First-principles data

We ran MACE-MPA-0 (machine-learned potential) on Ni$_2$PtAl$_3$ [Cmmm, no. 65] (on the lattice of Ni2CuAl3) (remark: without LO-TO splitting) and found that its top optical phonon is 387 cm⁻¹.